Calculated properties

Calculations on a neutral Zn-on-Mg antisite (site 3 of 3) in Mg5ZnO6 in P4/mmm (48-atom cell, from the pure elements) with PET-OMAD-S (machine-learned potential) yield a formation enthalpy of 2.8 eV.